Relaxed structures from a DFT study of the reaction Si-Si + CH3OH → Si-OCH3 + H-Si of one molecule with one Si-Si bond in hydrogenated amorphous silicon, with 10% H (modelled as H12Si108)

They can include metastable forms, forms that only their symmetry keeps from distorting, and reference structures, such as a clean host or a free molecule. Many lattices were held, and may come from another functional. Learned potentials proposed many of the starting structures, and made any amorphous part.

A cell of the film with the gas or its products, at a minimum along the reaction's path (1 C, 16 H, 1 O and 108 Si atoms), relaxed in r2SCAN+rVV10:
126
Lattice="12.8895 0.1706 -0.2173 0.1676 13.565 -0.2378 -0.2162 -0.2357 13.3633" pbc="T T T"
Si 12.406 2.101 -0.194
Si 3.928 8.942 0.08
Si 11.482 10.683 0.159
Si 4.794 13.24 0.16
Si 6.188 6.103 0.256
Si 8.476 5.318 0.491
H 11.05 7.137 0.592
Si 9.571 7.374 0.619
Si 0.849 11.093 0.648
H 11.302 13.512 1
Si 3.158 3.303 1.103
H 1.869 4.062 1.098
Si 7.164 9.913 1.21
Si 8.543 13.329 1.183
Si 5.665 8.1 1.377
Si 6.535 12.147 1.351
Si 7.133 1.855 1.647
Si 4.811 4.851 1.698
Si 12.041 1.011 1.803
Si 2.661 10.008 1.783
Si 3.191 13.38 1.866
Si 0.971 12.856 2.137
Si 9.072 9.062 2.248
Si 8.232 3.791 2.251
Si 10.879 10.564 2.482
H 10.972 6.635 2.918
Si 3.357 1.869 2.963
Si 3.239 5.869 3.079
Si 9.727 12.646 3.106
H 12.755 4.687 3.264
Si 2.501 8.104 3.269
Si 3.948 11.715 3.339
Si 6.471 4.728 3.435
Si 5.614 1.541 3.51
Si 4.832 7.445 3.489
Si 6.051 12.775 3.549
Si 10.751 1.095 3.704
H 4.198 9.286 3.796
O 4.789 10.166 3.883
Si 9.375 2.901 4.071
Si 10.532 6.771 4.34
Si 12.44 10.367 4.339
Si 8.669 8.2 4.378
Si 0.673 12.288 4.435
Si 6.764 6.818 4.592
H 6.63 9.748 4.64
Si 8.066 12.129 4.673
Si 0.378 4.6 4.888
Si 2.69 4.659 5.025
C 5.645 10.018 5.014
Si 5.949 3.235 5.149
Si 2.692 2.286 5.189
Si 1.105 8.37 5.168
Si 10.077 4.72 5.317
Si 2.821 12.101 5.315
Si 12.146 0.686 5.443
Si 12.508 6.832 5.55
H 5.684 10.967 5.545
H 5.251 9.226 5.656
Si 7.93 2.214 5.785
Si 8.693 10.127 5.829
Si 0.475 2.519 5.973
H 11.223 4.219 6.139
Si 10.996 10.709 6.171
Si 7.594 0.087 6.641
Si 3.362 0.525 6.684
Si 6.776 6.306 6.858
Si 11.37 12.949 6.869
Si 2.747 8.152 6.988
Si 3.267 10.487 6.965
Si 5.308 4.505 7.106
Si 3.268 5.682 7.058
Si 8.846 5.285 7.162
Si 5.459 -0.036 7.65
Si 8.391 3.144 7.834
Si 12.103 7.326 7.838
Si 12.126 9.665 7.911
Si 7.388 10.12 7.884
Si 9.429 13.363 8.047
Si 5.259 11.282 8.092
Si 1.267 10.726 8.227
Si 0.811 2.913 8.275
Si 6.672 7.96 8.549
Si 0.342 12.818 8.541
Si 1.917 0.872 8.625
Si 10.173 6.294 8.746
Si 6.32 3.336 8.89
Si 2.13 4.739 8.995
Si 9.786 1.907 9.181
Si 8.953 11.34 9.266
Si 2.57 8.008 9.397
Si 5.527 1.208 9.634
Si 11.876 2.998 9.578
Si 0.8 6.536 9.674
Si 8.271 6.962 9.911
Si 11.111 10.487 9.873
Si 4.856 7.64 10.042
Si 2.202 10.12 10.235
Si 4.344 11.015 10.239
Si 7.222 4.875 10.418
Si 12.317 12.511 10.419
Si 3.307 0.98 10.545
Si 10.903 4.965 10.565
H 12.553 2.221 10.668
Si 3.336 4.554 11.134
Si 8.978 1.786 11.338
Si 6.968 0.519 11.391
Si 5.316 5.755 11.353
Si 12.297 6.769 11.375
Si 8.067 11.863 11.356
Si 5.085 9.351 11.605
Si 3.409 12.608 11.566
Si 11.042 8.895 11.658
Si 8.967 4.108 11.793
Si 10.807 0.425 11.945
Si 8.84 8.128 11.879
Si 1.303 11.562 11.878
H 2.388 5.327 12.003
Si 3.62 2.516 12.277
Si 7.263 9.817 12.266
H 0.142 6.292 12.856
H 2.831 7.607 12.93
Si 9.836 12.339 12.86
H 0.746 1.556 13.034
Si 5.587 1.396 13.099
H 11.798 3.3 13.082

A cell of the film with the gas or its products, at a minimum along the reaction's path (1 C, 16 H, 1 O and 108 Si atoms), relaxed in r2SCAN+rVV10:
126
Lattice="12.8895 0.1706 -0.2173 0.1676 13.565 -0.2378 -0.2162 -0.2357 13.3633" pbc="T T T"
Si 12.402 2.09 -0.178
Si 3.976 8.937 0.1
Si 11.517 10.652 0.186
Si 4.773 13.24 0.152
Si 6.203 6.087 0.294
Si 8.483 5.282 0.526
H 11.062 7.103 0.618
Si 9.583 7.339 0.645
Si 0.888 11.082 0.686
H 11.266 13.52 1.014
Si 3.15 3.306 1.116
H 1.857 4.057 1.124
Si 7.198 9.876 1.19
Si 6.56 12.104 1.21
Si 8.561 13.308 1.182
Si 5.685 8.095 1.414
Si 7.134 1.816 1.673
Si 4.795 4.855 1.712
Si 12.003 1.016 1.822
Si 2.749 9.99 1.829
Si 3.158 13.408 1.863
Si 0.938 12.868 2.141
Si 8.207 3.764 2.294
Si 9.085 9.032 2.273
Si 10.884 10.537 2.501
H 10.965 6.589 2.933
Si 3.361 1.878 2.981
Si 3.335 5.961 3.117
Si 9.7 12.601 3.132
Si 3.874 11.702 3.237
H 12.775 4.679 3.253
Si 2.572 8.18 3.377
Si 6.068 12.651 3.383
Si 5.599 1.468 3.534
Si 6.434 4.703 3.463
Si 4.855 7.635 3.556
Si 10.725 1.058 3.735
Si 9.364 2.875 4.106
H 6.231 9.804 4.266
Si 10.53 6.737 4.354
Si 8.664 8.161 4.402
Si 12.437 10.356 4.36
Si 0.661 12.282 4.434
Si 6.745 6.798 4.599
Si 8.014 12.048 4.676
Si 0.4 4.597 4.875
H 4.576 9.654 4.935
Si 2.713 4.679 5.02
Si 2.708 2.29 5.208
Si 5.938 3.185 5.175
Si 1.106 8.377 5.215
C 5.622 9.852 5.18
H 5.25 11.75 5.234
Si 10.093 4.687 5.343
Si 2.805 12.025 5.303
Si 12.149 0.678 5.461
Si 12.514 6.816 5.55
Si 7.923 2.177 5.813
O 5.756 11.114 5.794
H 5.954 9.099 5.898
Si 8.682 10.075 5.858
Si 0.485 2.521 5.974
H 11.239 4.19 6.168
Si 10.985 10.685 6.181
Si 7.573 0.042 6.636
Si 3.375 0.479 6.671
Si 6.785 6.288 6.873
Si 11.376 12.925 6.886
Si 2.741 8.13 7.035
Si 3.243 10.462 7.023
Si 5.312 4.49 7.127
Si 3.268 5.667 7.078
Si 8.848 5.252 7.177
Si 5.461 -0.042 7.71
Si 12.11 7.296 7.848
Si 8.38 3.117 7.857
Si 12.114 9.637 7.928
Si 7.417 10.096 7.952
Si 9.421 13.332 8.043
Si 5.271 11.254 8.089
Si 0.814 2.89 8.281
Si 1.247 10.696 8.262
Si 1.918 0.841 8.615
Si 6.694 7.93 8.585
Si 0.34 12.794 8.566
Si 10.185 6.253 8.758
Si 6.316 3.329 8.921
Si 2.135 4.716 9.01
Si 9.779 1.874 9.191
Si 8.976 11.322 9.297
Si 2.575 7.985 9.437
Si 11.876 2.963 9.586
Si 5.521 1.211 9.672
Si 0.804 6.51 9.691
Si 8.29 6.921 9.933
Si 11.123 10.46 9.898
Si 4.867 7.622 10.069
Si 2.219 10.105 10.261
Si 4.364 11.013 10.253
Si 12.327 12.483 10.446
Si 7.229 4.849 10.454
Si 3.291 0.973 10.553
Si 10.909 4.929 10.584
H 12.557 2.179 10.669
Si 3.345 4.546 11.153
Si 6.968 0.499 11.417
Si 8.984 1.756 11.354
Si 5.328 5.744 11.389
Si 12.305 6.733 11.391
Si 8.087 11.844 11.381
Si 5.099 9.347 11.615
Si 3.396 12.598 11.564
Si 11.065 8.865 11.682
Si 8.974 4.074 11.822
Si 8.869 8.084 11.896
Si 1.309 11.542 11.904
Si 10.818 0.402 11.958
H 2.394 5.322 12.018
Si 3.613 2.508 12.294
Si 7.293 9.776 12.25
H 0.15 6.251 12.871
Si 9.864 12.315 12.88
H 2.808 7.643 12.992
Si 5.586 1.389 13.119
H 0.748 1.54 13.074
H 11.8 3.289 13.078

A cell of the film with the gas or its products, at a minimum along the reaction's path (1 C, 16 H, 1 O and 108 Si atoms), relaxed in r2SCAN+rVV10:
126
Lattice="12.8895 0.1706 -0.2173 0.1676 13.565 -0.2378 -0.2162 -0.2357 13.3633" pbc="T T T"
Si 12.378 2.129 -0.179
Si 3.98 8.96 0.055
Si 11.509 10.7 0.145
Si 4.76 13.262 0.135
Si 6.204 6.074 0.199
Si 8.477 5.293 0.479
H 11.052 7.108 0.556
Si 9.576 7.357 0.593
Si 0.876 11.154 0.617
H 11.254 13.52 0.99
Si 7.26 9.943 1.102
Si 3.172 3.425 1.177
H 1.844 4.113 1.199
Si 5.819 8.127 1.192
Si 8.531 13.314 1.156
Si 6.524 12.129 1.26
Si 7.116 1.802 1.653
Si 2.686 10.026 1.733
Si 11.977 1.024 1.802
Si 4.759 5.056 1.775
Si 3.152 13.438 1.851
Si 0.934 12.9 2.121
Si 8.209 3.745 2.222
Si 9.111 9.057 2.218
Si 10.882 10.581 2.46
H 11.137 6.66 2.905
Si 3.387 1.906 2.959
Si 9.667 12.615 3.103
Si 3.851 11.674 3.187
H 12.803 4.775 3.252
Si 3.553 6.331 3.316
Si 2.241 8.269 3.31
Si 6.483 4.693 3.421
Si 5.368 7.783 3.434
Si 5.607 1.431 3.529
Si 5.995 12.59 3.465
Si 10.707 1.067 3.717
O 5.325 9.394 3.906
Si 9.346 2.885 4.055
H 3.178 9.022 4.213
Si 10.616 6.744 4.302
Si 8.807 8.195 4.364
Si 12.37 10.422 4.353
Si 0.668 12.304 4.415
Si 7.019 6.716 4.549
Si 7.983 12.038 4.66
Si 0.465 4.667 4.861
Si 2.777 4.784 5.005
Si 5.922 3.201 5.138
Si 2.759 2.366 5.177
Si 0.909 8.391 5.215
Si 2.835 12.048 5.243
Si 10.092 4.704 5.266
C 5.595 9.608 5.264
Si 12.174 0.731 5.416
H 6.58 9.21 5.528
H 5.582 10.685 5.456
Si 12.48 6.793 5.624
Si 7.909 2.196 5.767
Si 8.703 10.104 5.843
Si 0.527 2.577 5.932
H 4.869 9.094 5.902
H 11.25 4.171 6.055
Si 10.97 10.781 6.186
Si 7.566 0.061 6.599
Si 3.373 0.518 6.621
Si 6.831 6.309 6.826
Si 11.385 13.014 6.861
Si 2.639 8.18 6.995
Si 3.22 10.494 6.955
Si 5.329 4.541 7.086
Si 8.893 5.269 7.142
Si 3.275 5.721 7.091
Si 5.445 -0.03 7.638
Si 8.404 3.134 7.802
Si 12.082 7.348 7.878
Si 12.109 9.695 7.902
Si 7.402 10.131 7.894
Si 9.419 13.381 8.005
Si 5.247 11.282 8.051
Si 0.815 2.928 8.249
Si 1.24 10.767 8.224
Si 6.693 7.963 8.525
Si 0.338 12.861 8.546
Si 1.932 0.89 8.597
Si 10.181 6.275 8.758
Si 6.338 3.351 8.857
Si 2.123 4.75 8.992
Si 9.78 1.908 9.168
Si 8.967 11.373 9.24
Si 2.555 8.029 9.4
Si 5.517 1.241 9.616
Si 11.88 2.992 9.56
Si 0.8 6.547 9.69
Si 8.274 6.954 9.891
Si 11.112 10.509 9.871
Si 4.861 7.662 10.012
Si 2.192 10.148 10.222
Si 4.337 11.045 10.203
Si 7.228 4.874 10.396
Si 12.307 12.543 10.414
Si 3.298 1.044 10.554
H 12.568 2.209 10.639
Si 10.918 4.956 10.574
Si 3.329 4.584 11.125
Si 8.971 1.797 11.324
Si 5.317 5.762 11.307
Si 8.085 11.906 11.316
Si 6.955 0.549 11.374
Si 12.303 6.768 11.386
Si 3.404 12.647 11.526
Si 11.055 8.902 11.65
Si 5.108 9.388 11.559
Si 8.969 4.109 11.777
Si 8.857 8.121 11.849
Si 1.303 11.613 11.85
Si 10.801 0.45 11.942
H 2.402 5.383 11.995
Si 7.308 9.844 12.172
Si 3.626 2.586 12.327
Si 9.842 12.351 12.845
H 0.143 6.299 12.872
H 2.862 7.631 12.927
Si 5.578 1.409 13.096
H 0.725 1.594 13.077
H 11.765 3.327 13.093

A cell of the film after the reaction (1 C, 16 H, 1 O and 108 Si atoms), relaxed in r2SCAN+rVV10:
126
Lattice="12.8895 0.1706 -0.2173 0.1676 13.565 -0.2378 -0.2162 -0.2357 13.3633" pbc="T T T"
Si 12.35 2.124 -0.211
Si 3.929 8.97 0.05
Si 11.467 10.698 0.134
Si 4.725 13.261 0.11
Si 6.134 6.154 0.249
Si 8.407 5.321 0.479
H 11.006 7.118 0.551
Si 9.529 7.37 0.587
Si 0.841 11.122 0.617
H 11.21 13.539 0.972
Si 3.117 3.388 1.136
Si 7.189 9.947 1.119
Si 8.502 13.337 1.139
H 1.787 4.075 1.161
Si 6.499 12.151 1.238
Si 5.691 8.183 1.338
Si 7.071 1.821 1.644
Si 4.688 5.029 1.748
Si 11.946 1.035 1.78
Si 2.631 9.962 1.765
Si 3.114 13.405 1.827
H 0.506 7.627 2.118
Si 0.889 12.893 2.097
Si 8.135 3.782 2.233
Si 9.058 9.071 2.211
Si 10.842 10.586 2.454
Si 3.33 1.881 2.931
H 10.999 6.668 2.886
Si 1.752 7.985 2.875
Si 9.637 12.637 3.085
H 12.721 4.751 3.238
Si 3.301 6.25 3.183
Si 3.786 11.647 3.183
Si 6.383 4.719 3.42
Si 5.946 12.597 3.439
Si 5.55 1.439 3.516
Si 4.991 7.744 3.552
Si 10.668 1.097 3.693
Si 9.307 2.919 4.047
Si 10.533 6.784 4.301
Si 8.675 8.195 4.343
O 4.498 9.154 4.321
H 6.444 9.848 4.342
Si 12.367 10.408 4.33
Si 0.621 12.317 4.398
Si 6.819 6.776 4.537
Si 7.955 12.082 4.645
Si 0.364 4.664 4.854
Si 2.674 4.765 4.965
C 5.589 9.727 5.016
Si 2.685 2.359 5.141
Si 5.868 3.201 5.129
Si 1.012 8.403 5.091
Si 2.788 12.075 5.234
Si 10.048 4.735 5.271
Si 12.113 0.731 5.406
H 5.312 10.72 5.379
Si 12.468 6.869 5.548
Si 7.871 2.224 5.761
Si 8.637 10.114 5.804
Si 0.461 2.574 5.924
H 5.871 9.097 5.87
H 11.203 4.213 6.069
Si 10.928 10.75 6.151
Si 7.534 0.089 6.59
Si 3.329 0.539 6.604
Si 6.768 6.31 6.815
Si 11.336 12.99 6.836
Si 2.718 8.178 6.889
Si 3.242 10.503 6.911
Si 3.241 5.71 7.034
Si 5.28 4.526 7.078
Si 8.832 5.285 7.134
Si 5.41 -0.004 7.62
Si 8.348 3.153 7.806
Si 12.055 7.353 7.825
Si 12.083 9.694 7.875
Si 7.353 10.14 7.862
Si 5.226 11.309 8.038
Si 9.382 13.383 7.996
Si 0.778 2.938 8.235
Si 1.232 10.753 8.172
Si 6.645 7.97 8.509
Si 0.307 12.844 8.509
Si 1.886 0.894 8.577
Si 10.143 6.297 8.728
Si 6.283 3.368 8.87
Si 2.095 4.765 8.964
Si 9.741 1.919 9.15
Si 8.923 11.366 9.224
Si 2.522 8.035 9.312
Si 11.838 3.01 9.544
Si 5.478 1.246 9.61
Si 0.764 6.561 9.645
Si 11.075 10.508 9.843
Si 8.236 6.971 9.875
Si 4.809 7.668 9.985
Si 2.17 10.14 10.179
Si 4.304 11.053 10.187
Si 7.177 4.9 10.405
Si 12.279 12.532 10.386
Si 3.253 1.036 10.532
H 12.521 2.225 10.625
Si 10.872 4.976 10.551
Si 3.3 4.599 11.11
Si 8.937 1.806 11.31
Si 5.275 5.804 11.333
Si 12.27 6.786 11.35
Si 8.042 11.892 11.31
Si 6.923 0.546 11.363
Si 5.05 9.386 11.547
Si 3.354 12.641 11.51
Si 11.013 8.912 11.631
Si 8.922 4.125 11.777
Si 8.815 8.13 11.84
Si 1.265 11.573 11.829
Si 10.769 0.446 11.914
H 2.346 5.373 11.975
Si 7.245 9.833 12.178
Si 3.589 2.584 12.29
H 0.115 6.315 12.832
Si 9.808 12.354 12.827
H 2.829 7.621 12.931
H 0.696 1.577 13.044
Si 5.539 1.412 13.08
H 11.747 3.323 13.053

A cell of the film after the reaction (1 C, 16 H, 1 O and 108 Si atoms), relaxed in r2SCAN+rVV10:
126
Lattice="13.5731 0.2809 -0.1255 0.2768 13.2642 -0.0296 -0.1275 -0.0315 12.9481" pbc="T T T"
H 11.438 1.01 0.022
H 12.442 10.047 -0.033
Si 1.635 3.446 0.21
Si 7.407 3.322 0.379
H 12.571 7.856 0.42
Si 10.964 2.327 0.537
H 12.101 3.277 0.666
Si 8.845 8.639 0.896
Si 6.937 7.223 1
Si 0.384 7.264 1.002
Si 3.489 2.275 1.118
Si 9.156 12.645 1.059
Si 7.733 10.715 1.201
Si 7.283 1.093 1.28
Si 0.954 5.1 1.716
H 11.987 5.881 1.678
Si 3.223 5.705 1.752
Si 7.53 5.074 1.856
Si 3.035 11.243 1.939
Si 12.892 12.25 2.061
Si 0.305 0.701 2.235
Si 2.688 0.369 2.251
H 11.494 9.521 2.295
Si 10.421 8.532 2.637
Si 10.582 1.849 2.736
Si 4.027 3.832 2.831
Si 1.197 8.443 2.849
Si 10.654 12.78 2.806
Si 11.256 6.357 2.882
Si 5.793 8.007 2.952
Si 3.448 7.569 3.09
Si 1.029 10.727 3.136
Si 9.398 5.123 3.329
Si 6.631 10.185 3.253
Si 6.625 0.685 3.479
Si 12.715 2.344 3.646
Si 6.086 4.485 3.593
Si 4.528 11.003 3.709
Si 0.322 4.126 3.846
Si 4.629 13.33 3.903
Si 9.315 2.961 4.29
Si 8.874 12.72 4.436
Si 7.065 2.683 4.611
Si 2.531 4.037 4.698
Si 6.443 6.532 4.685
Si 12.644 6.094 4.76
Si 9.654 8.838 4.846
Si 0.672 7.446 4.861
Si 8.733 6.604 4.992
Si 2.762 6.456 5.078
Si 8.043 10.567 5.113
Si 1.274 11.018 5.483
Si 9.714 1.128 5.749
H 4.779 3.219 5.662
Si 3.53 10.27 5.717
Si 12.058 1.377 5.754
Si 4.193 0.625 6.141
Si 11.453 8.934 6.417
Si 0.216 9.108 6.423
Si 5.766 2.321 6.529
Si 2.942 2.632 6.536
Si 3.649 8.034 6.547
Si 0.435 12.949 6.625
Si 5.679 7.087 6.777
Si 11.718 6.624 6.885
Si 9.498 5.872 7.049
Si 6.936 10.723 7.247
Si 4.653 11.678 7.216
O 6.946 1.261 7.648
Si 1.351 1.487 7.663
Si 8.661 1.621 7.785
Si 11.624 2.554 7.786
Si 4.428 3.409 8.166
Si 9.597 3.748 8.164
Si 6.672 8.594 8.228
H 5.174 0.472 8.347
Si 8.797 7.64 8.435
Si 10.34 9.461 8.399
Si 4.852 5.682 8.484
Si 0.993 8.391 8.621
C 6.178 0.668 8.722
Si 8.759 11.209 8.727
Si 13.568 12.65 8.718
Si 3.275 7.557 8.804
Si 12.893 7.072 8.947
Si 0.002 2.803 9.035
H 6.911 12.996 9.01
Si 3.418 11.513 9.262
Si 11.468 0.765 9.438
Si 9.478 13.395 9.448
Si 1.785 0.17 9.509
H 6.093 1.375 9.545
Si 1.22 10.529 9.589
Si 0.376 4.903 9.985
Si 5.07 8.53 10.093
Si 6.452 5.539 10.316
Si 11.444 8.54 10.26
Si 9.877 4.526 10.386
Si 8.603 6.465 10.414
Si 4.075 2.941 10.484
Si 12.607 2.192 10.898
H 12.452 9.417 10.913
Si 8.427 10.381 10.909
Si 7.875 1.415 11.032
Si 6.32 3.378 11.146
Si 12.092 4.483 11.119
H 1.293 8.113 11.094
Si 4.51 10.508 11.149
Si 2.382 4.463 11.258
H 9.581 11.129 11.509
Si 9.408 8.3 11.582
Si 1.937 0.153 11.804
Si 1.264 11.237 11.847
Si 5.547 6.985 11.884
H 11.756 12.127 11.924
Si 4.051 1.167 12.036
Si 9.187 3.006 12.07
Si 6.558 11.172 12.095
Si 6.205 0.233 12.281
Si 3.431 6.191 12.446
H 12.029 5.068 12.493
Si 1.908 7.922 12.454
H 9.655 12.681 12.657
Si 12.741 11.434 12.804
Si 0.361 1.455 12.899
Si 2.931 10.005 12.855

A cell of the film with the gas or its products, at a minimum along the reaction's path (1 C, 16 H, 1 O and 108 Si atoms), relaxed in r2SCAN+rVV10:
126
Lattice="12.8895 0.1706 -0.2173 0.1676 13.565 -0.2378 -0.2162 -0.2357 13.3633" pbc="T T T"
Si 4.045 8.876 0.03
H 11.789 3.606 0.079
Si 11.532 10.595 0.104
Si 4.854 13.141 0.092
Si 11.407 2.181 0.199
Si 6.289 6.086 0.267
Si 8.537 5.191 0.438
H 11.12 7.043 0.512
Si 9.637 7.249 0.544
Si 0.917 10.988 0.608
H 9.969 2.279 0.654
H 11.358 13.285 1.047
Si 7.266 9.828 1.1
Si 3.352 3.264 1.205
Si 6.603 12.032 1.25
Si 8.602 13.218 1.164
H 2.045 3.978 1.313
Si 5.737 8.093 1.413
Si 7.2 1.714 1.67
Si 4.927 4.888 1.734
Si 2.777 9.9 1.744
Si 3.255 13.271 1.814
Si 12.042 0.827 1.881
Si 1.039 12.762 2.075
Si 8.277 3.685 2.233
Si 9.13 8.93 2.182
Si 10.918 10.438 2.43
H 10.992 6.497 2.848
Si 3.467 1.725 2.959
H 12.825 4.614 3.148
Si 9.688 12.449 3.112
Si 3.619 6.075 3.211
Si 3.921 11.523 3.19
Si 2.559 8.1 3.302
Si 6.539 4.664 3.439
Si 5.681 1.302 3.53
Si 6.046 12.441 3.46
Si 4.966 8.087 3.67
Si 10.727 0.872 3.754
Si 9.44 2.766 4.036
Si 10.562 6.648 4.271
Si 8.682 8.06 4.307
Si 12.458 10.285 4.298
Si 0.718 12.189 4.379
Si 6.708 6.798 4.531
Si 7.992 11.873 4.643
Si 0.46 4.535 4.766
Si 2.776 4.624 4.936
Si 2.773 2.22 5.146
Si 5.955 3.118 5.089
Si 1.133 8.32 5.157
Si 2.877 11.933 5.215
Si 10.148 4.593 5.268
Si 12.215 0.579 5.431
Si 12.554 6.743 5.461
Si 7.932 2.091 5.697
Si 8.682 9.935 5.783
Si 0.543 2.454 5.881
H 11.281 4.146 6.137
Si 10.997 10.6 6.121
Si 7.765 13.514 6.288
Si 3.398 0.398 6.61
Si 6.781 6.236 6.784
Si 3.361 10.336 6.85
Si 11.43 12.835 6.851
Si 5.328 4.422 7.042
Si 3.283 5.577 7.016
Si 2.793 8.033 6.953
Si 8.844 5.189 7.055
Si 5.656 13.439 7.355
Si 8.329 3.064 7.732
Si 12.15 7.225 7.76
Si 7.422 9.997 7.827
Si 12.175 9.576 7.85
Si 9.435 13.245 7.928
Si 5.319 11.176 7.965
Si 1.331 10.633 8.143
Si 0.842 2.816 8.201
Si 6.695 7.86 8.496
Si 0.385 12.714 8.542
Si 1.953 0.778 8.585
Si 10.19 6.199 8.624
Si 6.299 3.271 8.847
Si 9.734 1.815 8.999
Si 2.183 4.635 8.958
Si 8.994 11.245 9.191
Si 11.809 2.859 9.392
Si 2.608 7.91 9.36
Si 5.532 1.126 9.58
Si 0.838 6.429 9.613
Si 8.319 6.871 9.826
Si 11.166 10.421 9.824
Si 4.896 7.562 9.996
Si 4.385 10.944 10.132
Si 2.246 10.036 10.164
H 12.329 1.931 10.439
Si 7.263 4.803 10.351
Si 10.887 4.848 10.429
Si 12.379 12.452 10.445
Si 3.341 0.949 10.543
Si 3.486 4.515 11.091
Si 8.969 1.673 11.155
H 1.25 3.099 11.23
Si 6.984 0.41 11.311
Si 5.425 5.736 11.35
Si 12.295 6.654 11.277
Si 8.105 11.766 11.279
Si 5.136 9.298 11.52
Si 3.467 12.532 11.492
Si 11.085 8.807 11.591
Si 8.979 3.981 11.706
Si 8.893 8.013 11.803
Si 1.377 11.462 11.841
Si 10.775 0.373 11.901
H 12.639 3.679 11.851
H 2.537 5.316 11.934
C 0.756 3.126 12.21
Si 7.325 9.712 12.161
Si 3.804 2.506 12.301
O 0.634 1.821 12.758
H 0.119 6.151 12.764
Si 9.849 12.252 12.805
H 1.272 3.81 12.881
H 2.891 7.565 12.93
Si 5.693 1.284 13.087
H 1.494 1.547 13.127

A cell of the film with the gas or its products, at a minimum along the reaction's path (1 C, 16 H, 1 O and 108 Si atoms), relaxed in r2SCAN+rVV10:
126
Lattice="12.8895 0.1706 -0.2173 0.1676 13.565 -0.2378 -0.2162 -0.2357 13.3633" pbc="T T T"
H 12.524 5.09 0.007
Si 4.053 8.822 -0.024
Si 4.847 13.101 0.04
Si 11.556 10.512 0.052
Si 6.292 6.037 0.228
Si 8.561 5.179 0.414
H 11.118 7.11 0.458
Si 9.634 7.255 0.508
Si 0.929 10.942 0.541
H 11.311 13.312 0.905
H 2.025 3.975 1.029
Si 7.257 9.802 1.048
Si 3.302 3.214 1.061
C 12.544 5.036 1.1
Si 8.615 13.188 1.074
Si 6.609 12.009 1.187
Si 5.745 8.048 1.367
H 11.514 5.002 1.47
Si 7.189 1.688 1.575
H 0.146 3.932 1.612
Si 12.031 0.833 1.692
Si 4.902 4.818 1.659
H 1.234 5.973 1.678
Si 2.793 9.868 1.684
Si 3.226 13.25 1.748
O 0.285 6.001 1.886
Si 1.001 12.721 2.015
Si 9.118 8.924 2.14
Si 8.256 3.652 2.179
Si 10.932 10.404 2.376
H 10.962 6.532 2.793
Si 3.433 1.719 2.878
Si 9.733 12.458 3.023
Si 3.933 11.511 3.118
Si 3.625 6.026 3.154
Si 2.581 8.072 3.253
H 12.639 4.344 3.356
Si 6.515 4.616 3.386
Si 6.063 12.44 3.397
Si 5.665 1.292 3.452
Si 10.775 0.919 3.621
Si 4.973 8.005 3.622
Si 9.423 2.749 3.978
Si 10.559 6.642 4.22
Si 12.473 10.236 4.241
Si 8.678 8.041 4.258
Si 0.729 12.144 4.319
Si 6.731 6.743 4.492
Si 8.034 11.885 4.575
Si 0.449 4.457 4.844
Si 2.772 4.577 4.875
Si 2.784 2.177 5.097
Si 5.991 3.06 5.055
Si 1.146 8.262 5.103
Si 2.898 11.886 5.148
Si 10.136 4.582 5.193
Si 12.226 0.561 5.335
Si 12.551 6.704 5.415
Si 7.979 2.056 5.688
Si 8.68 9.922 5.712
Si 0.58 2.391 5.933
H 11.323 4.103 5.972
Si 10.999 10.56 6.048
Si 7.809 13.48 6.266
Si 3.439 0.345 6.542
Si 6.835 6.166 6.745
Si 11.435 12.801 6.745
Si 3.39 10.273 6.77
Si 2.83 7.969 6.878
Si 5.374 4.358 7.008
Si 8.904 5.126 7.044
Si 3.32 5.506 6.963
Si 5.691 13.381 7.304
Si 8.433 2.996 7.737
Si 12.146 7.18 7.697
Si 12.176 9.516 7.766
Si 7.436 9.945 7.766
Si 5.335 11.117 7.905
Si 9.486 13.216 7.909
Si 1.351 10.55 8.049
Si 0.909 2.731 8.227
Si 0.42 12.637 8.409
Si 2.007 0.684 8.523
Si 6.733 7.793 8.451
Si 10.236 6.127 8.633
Si 6.369 3.202 8.81
Si 2.204 4.587 8.915
Si 9.839 1.757 9.066
Si 9.011 11.194 9.126
Si 2.647 7.852 9.28
Si 5.584 1.064 9.534
Si 11.939 2.833 9.487
Si 0.857 6.399 9.518
Si 11.164 10.325 9.731
Si 8.335 6.797 9.804
Si 4.924 7.478 9.943
Si 2.262 9.971 10.08
Si 4.402 10.87 10.068
Si 12.391 12.318 10.284
Si 7.28 4.725 10.355
Si 3.37 0.84 10.473
Si 10.983 4.817 10.467
H 12.581 2.036 10.583
Si 3.419 4.437 11.063
Si 9.056 1.627 11.232
Si 12.369 6.672 11.213
Si 8.135 11.716 11.221
Si 7.039 0.375 11.282
Si 5.397 5.643 11.318
Si 3.482 12.444 11.44
Si 11.092 8.757 11.526
Si 5.149 9.223 11.46
Si 9.044 3.953 11.709
Si 10.86 0.204 11.799
Si 8.896 7.975 11.757
Si 1.377 11.39 11.755
H 2.444 5.183 11.93
Si 7.33 9.675 12.109
Si 3.721 2.404 12.209
H 0.29 6.305 12.664
H 11.686 3.01 12.849
Si 9.891 12.158 12.752
H 2.897 7.508 12.886
Si 5.668 1.248 13.001
H 0.776 1.433 12.958
Si 12.2 1.635 13.035
